First-principles data

## CH3CH2CHCH2(ads) on Ru(10-15)
RPBE//rev-vdW-DF2 results
remark: the same calculation in rev-vdW-DF2 missed its lab check
binding energy to the surface (negative if bound): -0.89 eV
formation energy relative to CH4(g) and H2(g): 2.94 eV

## AlMe2Cl adsorbed on bare Ni(100), coverage 1.04 per nm², intact
rev-vdW-DF2 results
remark: the same calculation in r2SCAN+rVV10 missed its lab check; counts from the monomer, though the vapour can be largely dimers; at best metastable, as a reacted form is lower in r2SCAN+rVV10
ΔE_ads (negative means binding): -1.79 eV